P42/nmc tetragonal Hf0.5Zr0.5O2, Mg on 3.12% of cation sites, compensating O vacancies on 1.56% of O sites, epitaxial constraint: polar phase (111), biaxial strain -1%, orientation of lowest energy for this phase, 1 SQS, Zr16Hf15MgO63 by LDA (remark: the same calculation in r2SCAN+rVV10 missed its lab check; the tetragonal cell is distorted, and is tetragonal only on average) => tr(ε^S)/3 (static, relative) 44.8, out-of-plane static dielectric constant (constant strain, fourfold axis ~55° from the surface normal) 55.1, minimum principal value of the static relative permittivity tensor at fixed strain 22.2, second-largest principal static permittivity at constant strain 41.5, largest principal low-frequency dielectric constant, clamped (fixed strain) 70.7
polar orthorhombic (Pca21) ZrO2 with Ti on 6.25% of the cation sites, (001) film at -1% biaxial strain, one quasi-random Zr30Ti2O64 cell, single domain, axis 1 the long one and 3 along the polarization as counted from fluorite by PBEsol (remark: not checked against measurements) => piezoelectric charge constant d33,f of a clamped film, perpendicular to the film plane -3.73 pm/V
D024 HfPt3, at the r2SCAN equilibrium geometry by LAK => average Fermi velocity 6.24 ×10⁵ m/s
CHCCHCO_ads on rhodium (111) by detailed balance with unit sticking on rev-vdW-DF2 (remark: this method missed its lab check on binding energies) => log10 of the desorption rate constant in s⁻¹ at 200 °C -23.7, log10 of the desorption rate constant in s⁻¹ at 300 °C -16.1, log10 of the desorption rate constant in s⁻¹ at 400 °C -10.7